First-principles data

B segregated at the Σ9 (221)[1-10] symmetric tilt grain boundary in fcc Cu, 1 solute atom per 0.77 nm² by RPBE (remark: only its sign in r2SCAN was checked against measurements) → Rice-Wang change in work of separation per solute atom, solute at its most stable site on either fracture surface (negative if embrittling) 0.72 eV
Zr at the Σ7 [-111] symmetric tilt boundary with a (321) boundary plane in bcc Mo, 1 solute atom per 0.93 nm² by DFT-PBEsol (remark: only its sign in r2SCAN was checked against measurements) → solute-induced change in the work of separation per solute atom in the Rice-Wang model, solute staying where cleavage leaves it (negative = embrittling) -0.02 eV